DFT results

[r2SCAN] cubic F8 Na3 Pa1 (Pm-3m): 6d orbital population per Pa atom (occupied states) = 1.3, protactinium 6d band centre (filled states only, valence band top at zero) = -2.75 eV, 5f orbital population per Pa atom (occupied states) = 1.3, protactinium 5f band centre (filled states only, valence band top at zero) = -1.62 eV, 2p orbital population per F atom (occupied states) = 5.5, fluorine 2p band centre (filled states only, valence band top at zero) = -1.43 eV
[r2SCAN] orthorhombic Fe1 Si1 Ti1 (Amm2): 3d orbital population per Ti atom (occupied states) = 3.0, normalized first moment of the occupied Ti 3d projected density of states about EF = -2.11 eV, 3d orbital population per Fe atom (occupied states) = 6.9, normalized first moment of the occupied Fe 3d projected density of states about EF = -2.31 eV, 3p orbital population per Si atom (occupied states) = 3.2, normalized first moment of the occupied Si 3p projected density of states about EF = -3.64 eV
[r2SCAN] monoclinic Bi1 O6 Sb1 Sr2 (P21/c): 6s orbital population per Bi atom (occupied states) = 1.8, bismuth 6s band centre (filled states only, valence band top at zero) = -8.23 eV, 6p orbital population per Bi atom (occupied states) = 1.3, bismuth 6p band centre (filled states only, valence band top at zero) = -4.35 eV, 5s orbital population per Sb atom (occupied states) = 0.7, antimony 5s band centre (filled states only, valence band top at zero) = -8.26 eV
[r2SCAN+U] monoclinic Ga2 Mo1 Ni1 O6 (C2/c): 4d orbital population per Mo atom (occupied states) = 3.7, molybdenum 4d band centre (filled states only, valence band top at zero) = -3.52 eV, 2p orbital population per O atom (occupied states) = 5.0, oxygen 2p band centre (filled states only, valence band top at zero) = -3.77 eV